Crystal; Space group; System; Method; Remark; Result
gas-phase ion-pair formation e⁻ + Ti(NMe2)(OH)3 → Ti(OH)3⁻ + NMe2⁺ (rearranged) + e⁻; -; -; r2SCAN-D4//ωB97X-D3(BJ); not checked against measurements; minimum energy thermochemically required for the reaction at 0 K 8.96 eV
α-cristobalite SiO2(101) surface with 4.9 single silanol groups/nm²; -; "reaction In-O-H* + SiMe3(NMe2) → In-O-SiMe3* + HNMe2 (next cycle's ligand exchange; following O-H* + InMe3 → O-InMe2* + CH4 and then O-InMe2* + H2O → O-InMe(OH)* + CH4 and then O-InMe(OH)* + H2O → O-In(OH)2* + CH4; the grafted In is bonded to one O and one OH of the surface), 1.63 nm² cell"; r2SCAN+rVV10; the starting surface has a lower form; "ε_HOMO of the starting slab relative to the vacuum level -7.62 eV; lowest unoccupied eigenvalue of the slab prior to the step (E_vac = 0) -2.60 eV; highest occupied orbital energy E_HOMO of the reacted slab (vacuum level at zero, any gaseous product desorbed) -6.97 eV; vacuum-aligned lowest empty level of the slab after reaction and purge of any gaseous product -2.31 eV"
diamond cubic Si; Fd-3m; Au on Si's site next to interstitial Na, net spin 1 μB at charge +1 and 0 μB at charge 0; HISS; "the spin is unsure; such values missed their lab check"; "relaxation energy in charge state +1, from the equilibrium geometry of charge state 0 0.14 eV; dimensionless Huang–Rhys coupling constant S for the defect relaxing in charge state +1 from its charge 0 geometry 6.8; effective mode energy in charge state +1, one-dimensional +1/0 configuration coordinate 21 meV; relaxation energy in charge state 0, from the equilibrium geometry of charge state +1 0.14 eV; dimensionless Huang–Rhys coupling constant S for the defect relaxing in charge state 0 from its charge +1 geometry 6.7; effective mode energy in charge state 0, one-dimensional +1/0 configuration coordinate 21 meV"
the gas-phase dissociative ionization e⁻ + SnCl3(OEt) → SnCl3 + OEt⁺ (rearranged) + 2 e⁻; -; -; CCSD(T)//ωB97X-D3(BJ); not checked against measurements; minimum energy thermochemically required for the reaction at 0 K 9.56 eV
OH⁻-induced splitting of MoO2(OH)-OMoO2OH (MoO3 model cluster) at its Mo–O bond under aqueous conditions; -; 1 further explicit water, etchant at 1 mol/L, hydrolysis; PBE0-D3(BJ)/SMD//B3LYP-D4; "this method missed its lab check; the metal has fewer neighbors than in many solids, so may react far more easily than its film; the metal may hold too few waters; with so few waters the barrier may be far off; ωB97M-V's barriers on metals are below measured ones; forms with a further bridge, which can be much lower, were left out"; "maximum Gibbs energy rise from the reactants or any minimum to a later transition state at 25 °C 21.7 kJ/mol; log10 of the Eyring rate constant per bond (s⁻¹) at 25 °C and 1 M etchant 9.0"
transition state of the gas-phase protolysis Ni(CH2CHCH2)Cp + CH3C(O)OH → Ni(CH3C(O)O)Cp + CH3CHCH2; -; triplet path; ωB97X-D3(BJ); -; "imaginary frequency ν‡ (absolute value) 1313 1/cm; overall charge on the first reactant's atoms by Hirshfeld (stockholder) partitioning 0.09 e; sum of atomic spin populations over the first reactant 1.93"
β-Si3N4; P63/m; Si on N's site next to Ti on Si's site, charge 0, spin 1/2, on the N site with 3 Si at a mean 1.73 Å, about Cs symmetry, nucleus: Si with 3 N at 1.73 to 1.82 Å and 1 Ti at 2.32 Å, 2.32 Å from the atom with the most spin; PBEsol on HSE06 geometries; the isotropic part lacks core polarization; "²⁹Si isotropic hyperfine coupling constant 48.0 MHz; axial component b of the ²⁹Si hyperfine tensor (A∥ = a + 2b) 2.55 MHz"
Cu atom replacing Mo at the coincident-lattice interface between tetragonal MoSi2(110) and the (0001) face of Ti; -; substituting on the most compressed Mo site, one solute atom per 0.71 nm², matched at 4:9 surface cells, rotated by 0.1°, Ti strained by 2.8% and 2.5%; DFT-r2SCAN; "not checked against measurements; an idealized interface, with no sites tried inside the Ti"; energy change on moving the solute from a substitutional site in bulk MoSi2 to the segregation site -0.34 eV
rhombohedral Sb2Te3; R-3m, #166; tetradymite structure, in tension along [2-1-10], other stresses relaxed; r2SCAN+rVV10; past the first instability in r2SCAN+rVV10; ε_trans along [01-10] at ε_axial = +27.5% -7.6 %
monoclinic HfO2; P21/c, #14; substitutional Ba on the Hf site complexed with substitutional W on the Hf site (Ba_Hf–W_Hf), charge -1, spin 1/2, about C1 symmetry, nucleus: Hf with 7 O at 2.06 to 2.19 Å, 3.24 Å from the atom with the most spin; DFT-HSE06; "hardly checked against measurements for such a metal; the isotropic part lacks core polarization"; "isotropic hyperfine coupling constant of ¹⁷⁷Hf 35.7 MHz; ¹⁷⁷Hf anisotropic hyperfine parameter b (A∥ = a + 2b) 1.30 MHz"
bare amorphous InGaZnO4; -; "band of the antisymmetric Al-C stretch of CH3 bonded to Al (mixed with the skeletal bend at Al bonded to two C and two O; one mode per cell) at the reacting site before the step AlMe2* → AlMe* + Me* (earlier: AlMe3 monomer dissociates at its bond to Me), 1.2 nm² cell"; DFT-PBEsol; one small patch, and a learned potential made the glass; mean length of the bonds involved in the stretch 1.976 angstrom
wurtzite AlN; -; substitutional Ca on the Al site complexed with substitutional Li on the Al site (Ca_Al–Li_Al), charge -2, spin 1/2, about Cs symmetry, nucleus: Al with 4 N at 1.83 to 1.90 Å, 1.83 Å from the atom with the most spin, mean of 2 alike; DD-PBE0 on HSE06 geometries; the isotropic part lacks core polarization; "isotropic component of the aluminum-27 hyperfine interaction -30.3 MHz; ²⁷Al anisotropic hyperfine constant b (A∥ = a + 2b) 0.85 MHz"